Computed values

According to PET-OMAD-S (machine-learned potential), InGaAl2N4 [I-4] has a heat of formation of -0.87 eV/atom.
At the PBE+D3(BJ) level, tetragonal BaO₂ (under 2.5 GPa pressure) shows a conduction-band effective mass of 0.54 m_0.